compound & symmetry & functional & bulk modulus K [GPa] \\
\hline
Al3 Ga1 Gd1 & I4mm & DFT-HSE06 & 77 \\